DFT results

gaseous ClF5⁻ (doublet, anion of: chlorine pentafluoride) was studied in ωB97X-D3(BJ), where its Hirshfeld partial charge on chlorine equals 0.45 e, its algebraically smallest Hirshfeld charge of an individual fluorine atom equals -0.30 e, its most positive Hirshfeld charge on a single F atom equals -0.29 e, its Hirshfeld Nα − Nβ for the Cl atom equals 0.27, its minimum F atomic spin population (Hirshfeld) equals 0.03 and its maximum Hirshfeld spin population on a single F atom equals 0.59. Within ωB97X-D3(BJ), gaseous ClO3 (name: chlorine trioxide) is found to have a Hirshfeld partial charge on chlorine of 0.62 e, a Hirshfeld charge on each O atom of -0.21 e, a Hirshfeld Nα − Nβ for the Cl atom of 0.31 and a Hirshfeld spin density on each oxygen atom of 0.23.